Simulation summary

RPBE ΔSCF on r²SCAN+rVV10 geometries run on bare Mo(110), surface Mo atom (bonded to 10 Mo, and to 2 F of the adsorbate; level with the adsorbate-free surface's top heavy atom; one of 2 alike) beside reacted SF4 (split into S (on Mo) and 4 × F (on Mo)), coverage 0.89 per nm² (remark: its lab check passed, but had no case like this; other products may be lower) finished: Mo 3d5/2 BE (vs. E_F, one-point calibration to experiment) = 227.90 eV, ΔBE(Mo 3d5/2) vs. the substrate peak = 0.00 eV